DFT results

r²SCAN gives murchisite (Cr5S6) (P-31c) a bulk modulus of 82 GPa. r²SCAN gives Ta5GaGe2 (I4/mcm) a shear modulus of 95 GPa and a Young's modulus of 248 GPa.